| Compound | Space group | Method | Remark | Result |
|---|---|---|---|---|
| Lu3BiO3 | C2/m | HSE06 | - | formation enthalpy -2.87 eV/atom |
| Pb4CdS5 | I4/m, No. 87 | PET-OMat-S (machine-learned potential) | without LO-TO splitting | ω_max(Γ) 216 cm-1 |
| MgZn5S5Se | P3m1 | PBEsol+D3(BJ) | doubtful: it includes the strain energy of another functional's geometry | formation enthalpy -0.91 eV/atom |
| Cd5SSe2Te2 | R3m | TASK | - | hole effective mass m_h* harmonically averaged over directions 0.341 m₀ |